Computed values

## SiH2F2 adsorbed on Si/Ti-terminated Ti5Si3(0001)
rev-vdW-DF2 results
remark: this method missed its lab check on binding energies; the program warned about an electronic state
harmonic free energy of adsorption at 10 Pa (200 °C): -1.04 eV
harmonic free energy of adsorption at 10 Pa (300 °C): -0.78 eV
harmonic free energy of adsorption at 10 Pa (400 °C): -0.51 eV

## freestanding 6-cation-layer (100) slab cleaved from bulk C2/m β-Ga₂O₃, indexed on a 12.2 × 3.0 × 5.8 Å cell, 2×1 cell, bare, doped with 2 N for O and 1 O vacancy per 35 Å² cell, dopants in the second cation layer
r²SCAN+rVV10 results
remark: this method missed its lab check
segregation energy from the film's middle (negative if favorable): 0.370 eV per N

## gas-phase protolysis Rh(hfac)(CO)2 + (CH3)2NNH2 → Rh(CH3N(CH3)NH)(CO)2 + Hhfac, Hhfac: hexafluoroacetylacetone (enol), hfac: hexafluoroacetylacetonate
ωB97M-V on a saddle from the learned potential OrbMol-v2 results
remark: not checked against measurements; DFT didn't confirm this saddle
transition-state electronic energy relative to the separated reactants (singlet path, step 2 of 2): 24.6 kJ/mol

## Q³ α-cristobalite SiO₂(101) surface (4.9 SiOH nm⁻²), band of the C-C stretch of CH bonded to two C and Ru (the lower in wavenumber of 2 such; one mode per cell) at the reacting site before the step O-Ru(C5H5)* + H2O + H2O → O-Ru(OH)* + CpH + H2O (earlier: RuCp2 binds at O-H and loses Cp as CpH), 1.6 nm² cell
r²SCAN+rVV10 results
remark: not checked against measurements
infrared intensity (per cell, field normal to the surface): 5.3 km/mol

## monoclinic HfO₂ [P2₁/c, #14], S_{O}-Ba_{Hf} pair, charge +1, spin 1/2, on the O site with 3 Hf at a mean 2.08 Å, about C1 symmetry, nucleus: O with 3 Hf at 2.04 to 2.13 Å, 2.46 Å from the atom with the most spin
PBEsol on HSE06 geometries results
remark: this charge is never the stable one
isotropic ¹⁷O hyperfine coupling a: -22.1 MHz
axial ¹⁷O hyperfine coupling b (A∥ = a + 2b): -15.7 MHz
quadrupole coupling eQVzz/h of ¹⁷O: 1.18 MHz
net spin on the atom (in its Voronoi cell): 0.102 electrons

## bixbyite In2O3 [Ia-3], Ag on In's site, on the In site with 6 O neighbours at a mean 2.18 Å, net spin 1 μB at charge +1 and 0 μB at charge 0, in a metastable form at charge 0
HISS results
remark: such values missed their lab check
vertical emission energy if radiative (electron capture at charge +1): 1.27 eV
vertical photoionization energy (electron release from charge 0): 3.21 eV

## F at an O vacancy near the interface of SiO₂ with the polar faces of 4H-SiC, 3.1 Å into the amorphous SiO2 from interface 1, the Si face, (0001), of 4H-SiC against SiO2
HSE06 results
remark: one site in one model
net spin moment (charge state +1): 0.00 μB
length of the F atom's shortest bond, to Si (charge state +1): 1.577 Å
intrinsic atomic orbital (IAO) charge of the F atom (charge state +1): -0.54 e

## alpha-quartz GeO₂ [P3₁21, #152], V_{O}-Y_{Ge} pair, charge 0, spin 1/2, about C1 symmetry
r²SCAN on HSE06 geometries results
remark: this charge is never the stable one
net spin on all the Ge atoms: 0.52 electrons
net spin on all the O atoms: 0.47 electrons
net spin on all the Y atoms: 0.00 electrons

## Ge [P6₃/mmc, #194], hexagonal-diamond structure, in tension along [0001], other stresses relaxed
r2SCAN results
remark: not checked against measurements
engineering tensile strain at the peak stress: 17.5 %

## second intermediate in the aqueous cleavage of the Si-O bond of Si(OH)3-OGe(OH)3 (a cluster model of SiGe's oxide) by H3PO4 with H3O⁺, 3 further explicit waters, etchant at 1 mol/L, its parts already together, associative path; at this point: adduct
B3LYP-D4/C-PCM results
Si-O distance (bond to the leaving group): 1.994 Å

## polar o-phase (Pca21) Hf₀.₅Zr₀.₅O₂ (010) film with 6 layers of metal ions and vacuum on both sides, polar axis c, Hf and Zr in alternate planes, at +1.5% biaxial strain, bare
r²SCAN+rVV10 results
remark: not checked against measurements; it may have no barrier to the lower form; only metastable
energy above the lowest structure found for this film: 46 meV per cation

## zinc-blende ZnSe, V_{Zn}-V_{Zn} pair, in its lowest form at each charge
HSE06 results
remark: the pair may not be bound; not checked against measurements
lowest principal value of the elastic dipole (positive if it expands the crystal) (charge -4, Fermi level at the valence band top): -6.2 eV
middle principal value of the elastic dipole (positive if it expands the crystal) (charge -4, Fermi level at the valence band top): -5.4 eV
highest principal value of the elastic dipole (positive if it expands the crystal) (charge -4, Fermi level at the valence band top): -5.2 eV

## diamond cubic Si [Fd3̄m, #227], Hᵢ-Se_{Si} pair, in its lowest form at each charge
HSE06 results
remark: a charge isn't stable at this strain
transition level above the valence band top at -2% biaxial strain in the (001) plane in the most favourable orientation (+1/0): 0.944 eV
transition level above the valence band top at +2% biaxial strain in the (001) plane in the most favourable orientation (+1/0): 0.888 eV
transition level above the valence band top at -1% strain under uniaxial stress along [110] in the most favourable orientation (+1/0): 1.032 eV
transition level above the valence band top at +1% strain under uniaxial stress along [110] in the most favourable orientation (+1/0): 1.085 eV

## R3m phase of InGaZnO₄ with hafnium impurities occupying 4% of the zinc lattice sites (4.9×10²⁰ per cm³), crystal with Ga and Zn in separate layers, periodic array of neutral dopants, at the undoped r2SCAN lattice, no spin-orbit coupling
LAK on r²SCAN geometries results
remark: not checked against measurements
Fermi level above the conduction band edge (undoped host with as many electrons in rigid bands): 1.107 eV
density of states at the Fermi level (undoped host with as many electrons in rigid bands): 1.7e+21 per eV per cm³

## amorphous Ti₃₈B₂₅N₃₇ with one added Ga atom, relaxed from the largest voids, mean over sites
PBEsol on r²SCAN geometries results
remark: not checked against measurements; a learned potential made the glass
solution energy (against bulk Ga): 0.70 eV

## Zr(CH3CH(CH2)CH3)CpCl2 adsorbed on Al-terminated D023-ZrAl3(110)
rev-vdW-DF2 results
shortest bond from adsorbate Zr to surface Al: 3.04 Å
shortest bond from adsorbate Zr to surface Zr: 3.24 Å
shortest bond from adsorbate C to surface Al: 2.09 Å
shortest bond from adsorbate Cl to surface Al: 2.32 Å
longest Zr-C bond length within the adsorbate: 2.87 Å
longest C-C bond length within the adsorbate: 1.55 Å

## Ir(MeCp) adsorbed on Ir(100)
rev-vdW-DF2 results
remark: this method missed its lab check
formation energy (against Ir(s), CH4(g) and H2(g)): 4.22 eV

## AlN [P6₃mc, #186], Al-site V at a c-type TSD, Burgers vector [0001], line along [0001], lowest core structure found, one defect per 10.0 Å of line
HSE06 on r²SCAN geometries results
remark: not checked against measurements
most stable charge state (at the core, Fermi level at mid-gap): 0.00 e
most stable charge state (in the bulk, Fermi level at mid-gap): 0.00 e
transition level above the bulk valence band (+2/+1, at the core): 1.91 eV
transition level above the bulk valence band (+1/0, at the core): 2.38 eV
transition level above the bulk valence band (0/-1, at the core): 3.03 eV
transition level above the bulk valence band (-1/-2, at the core): 3.84 eV

## wurtzite ZnO [P63mc], Os on Zn's site, charge +1, spin 3/2, about Cs symmetry, nucleus: Zn with 4 O at 1.92 to 2.07 Å, 2.96 Å from the atom with the most spin, mean of 2 alike
PBEsol on HSE06 geometries results
remark: the ground state is unsure
quadrupole coupling eQVzz/h of ⁶⁷Zn: 27.3 MHz
net spin on the atom (in its Voronoi cell): 0.010 electrons

## hexagonal GaN, Mn_{Ga}, charge +1, spin 3/2, about Cs symmetry, nucleus: Mn with 4 N at 1.87 to 1.91 Å, part of the defect and with the most spin
HSE06 results
remark: not checked against measurements
quadrupole coupling eQVzz/h of ⁵⁵Mn: 73.6 MHz
field-gradient asymmetry η: 0.86

## ferroelectric LiNbO₃, Ca_{Nb}, with the pure elements as reservoirs
r²SCAN with HSE06 band edges results
remark: not checked against measurements
formation energy with Fermi level in mid gap: 4.35 eV
most stable charge with Fermi level in mid gap: -3 e

## reaction [TeO(OH)₂(H₂O)₂] + C₆H₆O₂ ⇌ [Te(C₆H₄O₂)(OH)₂(H₂O)] + 2 H₂O in aqueous solution, ligand, in any protonation state: catecholate
r²SCAN-D4/SMD//B3LYP-D4 with 12 explicit outer waters results
remark: not checked against measurements, and ωB97M-V/SMD's mean absolute error on binding constants is 2.5 log units
log10 of the equilibrium constant at 25 °C: 0.7

## baddeleyite (ZrO₂), Oᵢ, net spin 1 μB at charge +1 and 0 μB at charge 0
DD-r²SCAN + one-dimensional multiphonon theory with HSE06 coupling results
remark: one charge is never the lowest (negative U); one vibration describes it poorly; the host also self-traps holes; from an extrapolated curve; such values missed their lab check badly, and real capture can be far faster
direct multiphonon capture cross-section at 300 K (hole capture at charge 0): 4.4e-15 cm²

## SiH₂Cl₂* → SiH₂Cl* + Cl* on Co/Si-terminated CoSi(100) with 3.2 Me-amd per nm², 1.56 nm² cell, Me-amd: N,N'-dimethylacetamidinate
harmonic transition-state theory on r²SCAN+rVV10//rev-vdW-DF2 results
remark: the same calculation in rev-vdW-DF2 missed its lab check on clean surfaces' barriers; the layer rearranges into a lower form than its reference; the layer has a lower arrangement that the search missed; the slab's lower magnetic state isn't used
log10 of the backward rate constant in s⁻¹ (300 °C, per site at unit coverages): 1.1